First-principles data

amorphous InGaZnO4 of low density (5.53 g/cm³), Ga atom (bonded to 4 O at 1.83 Å), defect-free, quenched sample 8 | LAK on r²SCAN geometries (remark: such values missed their lab check; a learned potential made the glass) | C_Q(⁷¹Ga): -12.0 MHz